Computed values

DFT-PBEsol run on CoAu2CuSn4 (space group P3m1), (11-20) surface, 6.2 Å film finished: N(E) within ~0.2 eV of EF = 0.678 states/eV per atom
r2SCAN+SOC run on MoRuAl(110) surface (space group I4mm), 6.2 Å slab finished: surface energy per unit area = 2.56 J/m²
DFT-PBEsol run on BaIrNiCu (space group R3m) (remark: without LO-TO splitting) finished: maximum zone-center phonon frequency (no LO-TO splitting) = 245 1/cm
DFT-HSE06 run on GaAl3BAs5 (space group Imm2), (100) surface, 5.8 Å film finished: calculated band-gap energy = 0.00 eV
DFT-r2SCAN run on HfTa₂Nb₅N₈ (space group P1) finished: lattice parameter a = 2.982 Å, unit-cell parameter b = 5.170 Å, lattice parameter c = 11.55 Å
r2SCAN+rVV10 run on TiRh5 (space group Cmmm), Zr substituting for Ti, 1 in 6 finished: N(E) within ~0.4 eV of EF = 0.974 states/eV per atom
DFT-PBEsol run on RhPt2Zn (space group Cmmm), neutral Zn vacancy, 32-atom cell finished: N(E) within ~0.4 eV of EF = 0.778 states/eV per atom
optB88-vdW run on Ir₃Rh₅(110) surface (space group P4/mmm), 5.7 Å slab finished: N(E) within ~0.2 eV of EF = 1.420 states/eV per atom